Simulation summary

1. BaSrTi2O6 (space group Amm2), Ta substituting for Ti, 1 in 6: PET-OMat-S (machine-learned potential) ΔE_sub 0.35 eV
2. cuprite (Cu₂O), zinc dopant on a copper site, 1 out of 16: r2SCAN meta-GGA ΔE_sub 0.38 eV
3. CdSe₄Zn₃ (space group P-43m), gallium dopant on a cadmium site, 1 out of 4: DFT-LDA (remark: doubtful: it includes the strain energy of another functional's geometry) ΔE_sub 0.75 eV
4. In₄S₂SeTe (space group P3m1): WC (remark: doubtful: it includes the strain energy of another functional's geometry) excess enthalpy over a mechanical mixture of P3m1 In₂SeS and P3m1 In₂TeS 5.011 meV/atom
5. GeN₈Si₄Zr (space group C2/m): DFT (PBEsol) electron effective mass 0.34 m0
6. ThSb2, (100) film, about 9 Å thick: DFT-LDA DOS within ~0.2 eV of EF 0.682 states/eV per atom
7. 1T-SnSe2 (space group P-3m1), neutral Sn-on-Se antisite, 27-atom cell: PBEsol+D3(BJ)+U computed HOMO-LUMO gap 0.000 eV
8. CaLi₂O₄Si (space group I-42m), (100) surface plane, slab thickness = 10.0 Å: BLYP+D3(BJ) (remark: doubtful: it includes the strain energy of another functional's geometry) specific surface energy 1.78 J m-2